Calculated properties

InGaNAs (space group Pmm2) was studied in PBE (remark: doubtful: it includes the strain energy of another functional's geometry), where its ΔH_f equals 0.06 eV atom⁻¹.

Within r2SCAN, CsAu3S2 (space group P-3m1) is found to have a ΔH_f of -0.58 eV atom⁻¹.